Computed values

| Crystal | Case | Functional | Remark | Result |
|---|---|---|---|---|
| CH adsorbed on Al/Ir-terminated IrAl(110) | - | rev-vdW-DF2 | this method missed its lab check | formation energy (reference species: CH4(g), H2(g)) 1.46 eV |
| zircon-type hafnium orthosilicate | V_Hf–H_i pair, charge 0, spin 1/2, about C1 symmetry, nucleus: Hf with 8 O at 2.11 to 2.27 Å, 4.17 Å from the atom with the most spin | r2SCAN on HSE06 geometries | this charge is never the stable one; the isotropic part lacks core polarization | ¹⁷⁷Hf Fermi contact hyperfine interaction -1.48 MHz; axial part (A∥ − A_iso)/2 of the ¹⁷⁷Hf hyperfine tensor 0.16 MHz |
| amorphous Si3N4 surface with 4.3 NH2 nm⁻² and 4.3 NH nm⁻² | reaction N-H* + Ru(EtCp)(NC4H4) → N-Ru(EtCp)* + pyrrole (Ru(EtCp)(NC4H4) = (ethylcyclopentadienyl)(pyrrolyl)ruthenium) at a full inhibitor layer of acetic acid (bound by AcOH + NH2* → C2H3O2* + NH3; 4.3 per nm²), less one molecule per cell,, lateral cell area 1.16 nm², under 10 Pa of gas | transition-state theory on HSE06-D3(BJ)//r2SCAN+rVV10 | not checked against measurements; its edge-sharing tetrahedra may be unusually reactive; one patch of a glass that a learned potential made; the slab has a lower form; with estimated vibrations | Arrhenius activation energy for reaction from the adsorbed state (250 °C) 2.14 eV; log10(k/s⁻¹) from the adsorbed state at 250 °C -8.4; log10 of the reverse rate constant in s⁻¹ at 250 °C 12.4; Arrhenius desorption energy E_des of the gaseous product, T = 250 °C 0.92 eV; log10(k_des/s⁻¹) of the gaseous product at 250 °C 9.8; log10 of the reaction probability per surface collision at 250 °C -19.7 |
| elementary step CoCl2* → CoCl* + Cl* at the Al/Co-terminated (110) surface of CoAl | - | harmonic transition-state theory on RPBE//rev-vdW-DF2 | the program warned about an electronic state; it probably has a faster way to split; no saddle was found on the path | log10 of the reverse rate constant in s⁻¹ at 300 °C, per site at unit coverages 5.6 |
| monoclinic hafnium dioxide | F_O–H_i pair, 4-fold Hf-coordinated O site, mean distance 2.20 Å, total magnetic moment 1 μB for q = -1 and 0 μB for q = -2, metastable configuration for q = -1 | DD-r2SCAN | it has rearranged away from the named sites; one charge is never the lowest (negative U) | (1-/2-) CTL above the VBM 5.78 eV; (1-/2-) CTL below the CBM 0.80 eV |
| amorphous In-Ga-O with In:Ga = 1:2 | In atom (neighbours O at 2.08, 2.09, 2.13, 2.20, 2.25 and 2.55 Å; nearest metal Ga at 2.98 Å; 4.0 Å from the defect) at an O vacancy (charge +1; the missing O was bonded to 1 In and 3 Ga; nearest metals Ga at 2.1 Å, In at 2.1 Å, Ga at 2.2 Å, Ga at 2.4 Å and Ga at 3.2 Å) | HSE06 on r2SCAN geometries | not checked against measurements; a learned potential made the glass; it may ionize in a larger cell; this method's Ga and In couplings were 30 to 70% too small in two measured radicals; the isotropic part lacks core polarization; this form is never the stable one in HSE06 | isotropic part of the ¹¹⁵In hyperfine tensor 75.1 MHz; ¹¹⁵In hyperfine coupling tensor principal component (smallest in magnitude) 74.3 MHz; second-strongest principal hyperfine coupling to the indium-115 nucleus 74.5 MHz; largest-magnitude principal value of the ¹¹⁵In hyperfine tensor 76.4 MHz |
| amorphous In-Zn-O with In:Zn = 1:2 | O atom (bonded to 2 In and 2 Zn; 2.76 Å from the defect) at interstitial H (charge -1; as H on metal; nearest metals Zn at 1.6 Å, In at 2.0 Å, Zn at 2.3 Å, Zn at 2.8 Å and In at 3.3 Å) | r2SCAN | not checked against measurements; a learned potential made the glass; usually not the lowest form at this charge; without the cell's charged background, about 0.2 eV higher per unit of positive charge; with the core hole its sign may differ | initial-state contribution to the O 1s binding energy shift from the average over O atoms in the defect-free film -0.15 eV; initial-state O 1s core-level binding energy shift relative to the same atom in the defect-free structure 0.06 eV |
| supported Ta_2 cluster on a single layer of WS2 | - | r2SCAN+rVV10 | this method missed its lab check; reactions weren't searched for, so a lower one may exist | energy difference E(surface bonds broken) − E(lowest intact form) -0.86 eV |
| Sn-doped monoclinic HfO2 (P21/c) with 37.5% of cation sites substituted | zero external stress, random alloy modelled by one Hf20Sn12O64 SQS | r2SCAN+rVV10 | the monoclinic phase is strongly distorted | average dynamical charge of Sn, Born (transverse) 4.39 e; average dynamical charge of Hf, Born (transverse) 5.18 e; average dynamical charge of O, Born (transverse) -2.44 e |
| gaseous Zr(MeCp)Me(OMe)⁺ | singlet, cation of: methoxo(methyl)(methylcyclopentadienyl)zirconium | ωB97X-D3(BJ) | - | Zr Hirshfeld charge 0.92 e; total Hirshfeld charge of the CH₃C₅H₄ fragment 0.26 e; methyl ligand charge (Hirshfeld) -0.11 e; Hirshfeld charge of the OMe group -0.07 e |
| gaseous GeHMe2 | name: hydridodimethylgermanium | ωB97X-D3(BJ) | - | Ge Hirshfeld charge 0.25 e; Hirshfeld atomic charge of the terminal H on the Ge centre -0.07 e; Hirshfeld charge per methyl ligand -0.09 e; Hirshfeld spin on Ge 0.76; Hirshfeld ρs of the terminal H at the central Ge 0.06; Hirshfeld spin on each CH₃ ligand 0.09 |
| adsorbate-free Ru(0001) surface | ordered monolayer of the carboxylic acid C13H10O2 (R-COOH → RCOO* + ½ H2, R = biphenyl-4-yl), surface density 3.97 molecules per nm², 2 in each cell | BEEF-vdW on rev-vdW-DF2 geometries | not checked against measurements | reaction energy per molecule relative to the uncoated surface and gas-phase molecules (negative = favorable) -1.60 eV; bare-substrate work function 5.24 eV |
| non-crystalline In–Ga–Zn oxide with [In]:[Ga]:[Zn] = 1:4:1 | In atom (neighbours O at 2.09, 2.12, 2.19, 2.21 and 2.21 Å; nearest metal Ga at 3.03 Å; 4.35 Å from the defect) at an O vacancy (charge +1; the missing O was bonded to 2 Ga and 1 Zn; nearest metals Ga at 1.8 Å, Ga at 1.9 Å, Zn at 2.2 Å, Zn at 3.6 Å and Zn at 3.7 Å) | r2SCAN | a learned potential made the glass; this form is never the stable one in HSE06 | s-channel spin population in the atom's projector augmented-wave sphere 0.003 electrons; p-electron spin moment of the atom within its PAW sphere 0.001 electrons; local d spin magnetization in the PAW sphere 0.000 electrons |
| amorphous In-Ga-Zn oxide (In:Ga:Zn = 2:1:1) | O atom (neighbours Zn at 1.92 Å (which has 4 O), Zn at 2.08 Å (4 O), In at 2.14 Å (5 O), In at 2.15 Å (5 O); 3.33 Å from the defect) at an O vacancy (charge +2; the missing O was bonded to 3 In and 1 Zn; nearest metals Zn at 2.1 Å, In at 2.2 Å, In at 2.8 Å, In at 2.9 Å and Ga at 3.1 Å) | r2SCAN with a full core hole | such values missed their lab check; a learned potential made the glass; includes a lasting rearrangement of the glass | O K-edge absorption onset shift relative to the same atom without the defect 0.22 eV; shift of the intensity-weighted mean energy of the O K-edge absorption vs. the same atom with the defect absent -0.03 eV |
| single water molecule incorporated molecularly or as two hydroxyl groups in amorphous indium gallium zinc oxide (In:Ga:Zn = 3:1:1) | sites beside voids, averaged | HSE06 (relaxed in HSE06) | a learned potential made the glass; not checked against measurements, and a related check on crystals missed | energy of the hydroxyl pair with respect to the undissociated molecule -0.48 eV |
| hydroxylated β-Ga2O3(010) with 5.8 terminal and 5.8 bridging OH/nm² | reaction O-H* + SnMe4 → O-SnMe3* + CH4 (first ligand exchange), 1.37 nm² slab cell | transition-state theory on ωB97M-V//r2SCAN+rVV10 | r2SCAN+rVV10 missed its lab check on barriers | log₁₀ of the first-order rate constant for reaction from the adsorbed state, in s⁻¹, at 100 °C -6.7; log₁₀ of the first-order rate constant for reaction from the adsorbed state, in s⁻¹, at 200 °C -2.7; log₁₀ of the first-order rate constant for reaction from the adsorbed state, in s⁻¹, at 300 °C 0.0; log₁₀ of the first-order rate constant for reaction from the adsorbed state, in s⁻¹, at 400 °C 1.8 |